DFT-r2SCAN predicts that Y2Ni6B (Fm-3m) has a ΔE$_f$ of -0.35 eV per atom.